First-principles data

| crystal | symmetry | functional | formation energy from the elements [eV/atom] |
|---|---|---|---|
| Ba2LaAuO6 | Fm-3m | r2SCAN meta-GGA | -2.26 |